With r²SCAN-D4//ωB97X-D3(BJ), we obtain for the gas-phase dissociation Ir(Me-amd)2 → Ir(Me-amd) + Me-amd (Me-amd: N,N'-dimethylacetamidinato) (remark: not checked against measurements) a bond dissociation energy at 0 K of 5.02 eV.

With PBE0-D3(BJ)//ωB97X-D3(BJ), we obtain for the gas-phase dissociation C5F10O → (CF3)2CFCO + CF3 (parent molecule: perfluoro(3-methyl-2-butanone)) (remark: not checked against measurements) a bond dissociation energy at 0 K of 3.27 eV.

With ωB97M-V//ωB97X-D3(BJ), we obtain for cleavage of the TeCl2–Cl bond in gas-phase TeCl3 (remark: not checked against measurements) a bond dissociation energy at 0 K of 1.54 eV.

With r²SCAN-D4//ωB97X-D3(BJ), we obtain for cleavage of the WHCl4–H bond in gas-phase WH2Cl4 (remark: not checked against measurements) a bond dissociation energy at 0 K of 2.05 eV.

With B2GP-PLYP-D3(BJ)//ωB97X-D3(BJ), we obtain for SnCl(NH2) → SnCl + NH2 (gas phase) (remark: not checked against measurements) a bond dissociation energy at 0 K of 3.25 eV.

Calculations on cleavage of the SbH(NCO)–H bond in gas-phase SbH2(NCO) with r²SCAN-D4//ωB97X-D3(BJ) (remark: not checked against measurements) yield a bond dissociation energy at 0 K of 2.62 eV.

With ωB97M-V//ωB97X-D3(BJ), we obtain for cleavage of the Ru(NH2)–F bond in gas-phase RuF(NH2) (remark: not checked against measurements) a bond dissociation energy at 0 K of 4.94 eV.

With B2GP-PLYP-D3(BJ)//ωB97X-D3(BJ), we obtain for the gas-phase dissociation GaCl2(Me-amd) → GaCl(Me-amd) + Cl (Me-amd: N,N'-dimethylacetamidinato) (remark: not checked against measurements) a bond dissociation energy at 0 K of 4.52 eV.

Calculations on the gas-phase dissociation ZnH(NEtMe) → ZnH + NEtMe with B2GP-PLYP-D3(BJ)//ωB97X-D3(BJ) (remark: not checked against measurements) yield a bond dissociation energy at 0 K of 3.04 eV.

Calculations on the gas-phase dissociation MeN=CH2 → H2CN + CH3 (parent molecule: N-methylmethanimine) with ωB97M-V//ωB97X-D3(BJ) (remark: not checked against measurements) yield a bond dissociation energy at 0 K of 3.07 eV.

With B2GP-PLYP-D3(BJ)//ωB97X-D3(BJ), we obtain for Mo(CO)5(PH3) → Mo(CO)5 + PH3 (gas phase) (remark: not checked against measurements) a bond dissociation energy at 0 K of 1.63 eV.

Calculations on the gas-phase dissociation BMe2F → BMe2 + F with CCSD(T)//ωB97X-D3(BJ) (remark: not checked against measurements) yield a bond dissociation energy at 0 K of 7.31 eV.

Calculations on the gas-phase dissociation Sn(O)Me → SnO + CH3 with r²SCAN-D4//ωB97X-D3(BJ) (remark: not checked against measurements) yield a bond dissociation energy at 0 K of 0.62 eV.

Calculations on the gas-phase dissociation TeMe(NHMe) → TeMe + NHMe with ωB97M-V//ωB97X-D3(BJ) (remark: not checked against measurements) yield a bond dissociation energy at 0 K of 1.90 eV.

With ωB97M-V//ωB97X-D3(BJ), we obtain for cleavage of the FeO–O bond in gas-phase FeO2 (remark: not checked against measurements; unsure, as CCSD(T) disagrees; a ground state's spin is unsure) a bond dissociation energy at 0 K of 3.61 eV.

With B2GP-PLYP-D3(BJ)//ωB97X-D3(BJ), we obtain for the gas-phase dissociation PtCl(CO)2 → PtCl(CO) + CO (remark: not checked against measurements) a bond dissociation energy at 0 K of 1.09 eV.

Calculations on the gas-phase dissociation Te(OMe)2 → Te(OMe) + OCH3 with B2GP-PLYP-D3(BJ)//ωB97X-D3(BJ) (remark: not checked against measurements) yield a bond dissociation energy at 0 K of 2.36 eV.

With PBE0-D3(BJ)//ωB97X-D3(BJ), we obtain for the gas-phase dissociation Ti(MeCp)I3 → TiI3 + MeCp (remark: not checked against measurements; the double hybrid and the other functionals disagree) a bond dissociation energy at 0 K of 3.31 eV.

Calculations on the gas-phase dissociation GeH2(OMe)2 → GeH(OMe)2 + H with PBE0-D3(BJ)//ωB97X-D3(BJ) (remark: not checked against measurements) yield a bond dissociation energy at 0 K of 3.35 eV.

Calculations on the gas-phase dissociation AlH3(C2H4) → AlH3 + C2H4 with ωB97M-V//ωB97X-D3(BJ) (remark: not checked against measurements) yield a bond dissociation energy at 0 K of 0.43 eV.

Calculations on the gas-phase atomization of TeCl to Te + Cl with ωB97M-V//ωB97X-D3(BJ) (remark: not checked against measurements) yield a bond dissociation energy at 0 K of 2.66 eV.

Calculations on the gas-phase dissociation HfH(NMe2)2 → HfH(NMe2) + NMe2 with B2GP-PLYP-D3(BJ)//ωB97X-D3(BJ) (remark: not checked against measurements; the spin-orbit correction may lower a closed shell slightly too much) yield a bond dissociation energy at 0 K of 4.08 eV.

Calculations on Ge(SiH3)2 → Ge(SiH3) + SiH3 (gas phase) with B2GP-PLYP-D3(BJ)//ωB97X-D3(BJ) (remark: not checked against measurements) yield a bond dissociation energy at 0 K of 2.50 eV.

Calculations on the gas-phase dissociation IrO2(OH)2 → IrO2(OH) + OH with ωB97M-V//ωB97X-D3(BJ) (remark: not checked against measurements) yield a bond dissociation energy at 0 K of 1.60 eV.

With r²SCAN-D4//ωB97X-D3(BJ), we obtain for the gas-phase dissociation Si(OH)2(OEt) → Si(OH)(OEt) + OH (remark: not checked against measurements) a bond dissociation energy at 0 K of 3.58 eV.

With PBE0-D3(BJ)//ωB97X-D3(BJ), we obtain for the gas-phase dissociation OsH4 → OsH3 + H (remark: not checked against measurements) a bond dissociation energy at 0 K of 2.89 eV.

Calculations on the gas-phase dissociation SiMe3(OiPr) → SiMe3 + OiPr with r²SCAN-D4//ωB97X-D3(BJ) (remark: not checked against measurements) yield a bond dissociation energy at 0 K of 4.78 eV.

With ωB97M-V//ωB97X-D3(BJ), we obtain for the gas-phase dissociation HfCp2(NH2)2 → HfCp(NH2)2 + Cp (remark: not checked against measurements) a bond dissociation energy at 0 K of 4.03 eV.

With ωB97M-V//ωB97X-D3(BJ), we obtain for cleavage of the YH(OH)–H bond in gas-phase YH2(OH) (remark: not checked against measurements) a bond dissociation energy at 0 K of 3.09 eV.

With ωB97M-V//ωB97X-D3(BJ), we obtain for the gas-phase dissociation BF3(NCMe) → BF2(NCMe) + F (NCMe: acetonitrile) (remark: not checked against measurements) a bond dissociation energy at 0 K of 5.89 eV.

With r²SCAN-D4//ωB97X-D3(BJ), we obtain for the gas-phase dissociation RhCp(PF3) → RhCp + PF3 (remark: not checked against measurements; a ground state's spin is unsure) a bond dissociation energy at 0 K of 2.17 eV.

With r²SCAN-D4//ωB97X-D3(BJ), we obtain for the gas-phase dissociation RhCp(CO)(SMe2) → RhCp(CO) + Me2S (remark: not checked against measurements; a ground state's spin is unsure) a bond dissociation energy at 0 K of 1.91 eV.